Calculated properties

GW (G0W0 from r2SCAN) predicts that KNaMgTe₂ (#119) has a calculated E_g^dir of 3.396 eV. PBE0-1/3 predicts that MgV₂O₆ (#12) (-3.6% uniaxial strain along [100], other dimensions held) (remark: doubtful: a label or description may not fit the structure that was computed) has a calculated E_g^dir of 5.910 eV. LDA gives Ba₆S₅Te (#12) a calculated E_g^dir of 1.919 eV. HISS predicts that IrN2 (P21/c) (+2.4% biaxial strain in the (010) plane, other dimensions held) has a calculated E_g^dir of 2.051 eV, an energy difference ΔE with respect to the unstrained lattice of 33.71 meV per atom and an avg. in-plane stress (+ = tension) of 23.82 GPa. HSE06 gives Cs₂AuI (#63) (remark: doubtful: it relaxed to a cell whose proportions differ from the given one's by over 8%) a calculated E_g^dir of 2.197 eV. HSE06 predicts that stannite-type CuMn2InSe4 (I-42m) has a calculated E_g^dir of 1.903 eV and a maximum spin magnetic moment on a single atom of 4.511 Bohr magnetons. GGA-PBEsol gives Na2CuRhCl6 (R3) a calculated E_g^dir of 1.316 eV. HISS predicts that ordered Sn₀.₄Si₀.₆ (#44) (at 1.5 GPa) (remark: doubtful) has a calculated E_g^dir of 0.350 eV. HSE06 gives ordered Mg₀.₅Zn₀.₅Te (#26) a calculated E_g^dir of 2.563 eV. rSCAN predicts that Cs₂PbCl₂At₂ (#139) has a calculated E_g^dir of 2.657 eV. DD-r2SCANH gives MgGa₂S₄ (#111) a calculated E_g^dir of 3.952 eV. SCAN0 gives Sr2SnO2SeS (Cm) a calculated E_g^dir of 4.121 eV.